Calculated properties

compound, symmetry, system, functional, result
Ti2CoN2 (titanium cobalt nitride), I4/mmm, in the Hf2CoN2 lattice, DFT (PBEsol), mean distance to the nearest neighbour 1.957 Å; mean distance from the Ti site to its 5 nearest neighbours 2.179 Å
Bi8Te3 (bismuth telluride), R-3m, "ε = -3% along [0001], all other strain components zero", r2SCAN+D3(BJ), mean distance to the nearest neighbour 3.074 Å; shortest distance from Te to its first shell of neighbours 3.074 Å; longest distance from Te to its first shell of neighbours 3.237 Å
AlIn5As4Sb2, Pmm2, shear strain of +1.8% between the [010] and [100] directions, DFT (r2SCAN), mean distance to the nearest neighbour 2.631 Å; shortest distance from Al to its first shell of neighbours 2.536 Å; longest distance from Al to its first shell of neighbours 2.651 Å
ordered Si0.3Ge0.7, I-4m2, "ε = +2.4% along [100], all other strain components zero", hybrid DFT (HSE06), mean distance to the nearest neighbour 2.431 Å; shortest distance from Si to its first shell of neighbours 2.388 Å; longest distance from Si to its first shell of neighbours 2.441 Å
HgAg2GeSe4, Pmn21, in the Ag2HgSnSe4 lattice, DFT (r2SCAN), mean distance to the nearest neighbour 2.513 Å; mean distance from the Ge site to its 4 nearest neighbours 2.413 Å
hexagonal tantalum diboride, -, shear strain of +3.6% between the [0001] and [11-20] directions, DFT (r2SCAN), mean distance to the nearest neighbour 1.990 Å; shortest distance from Ta to its first shell of neighbours 2.397 Å; longest distance from Ta to its first shell of neighbours 2.473 Å
WGeO4, Pnna, "(001)-plane biaxial strain: +2%, cell clamped out of plane", DFT (r2SCAN), mean distance to the nearest neighbour 1.867 Å; shortest distance from W to its first shell of neighbours 1.803 Å; longest distance from W to its first shell of neighbours 2.119 Å
InZnGeAs3, Cm, "(001)-plane biaxial strain: +3%, cell clamped out of plane", DFT (r2SCAN), mean distance to the nearest neighbour 2.512 Å; shortest distance from In to its first shell of neighbours 2.664 Å; longest distance from In to its first shell of neighbours 2.692 Å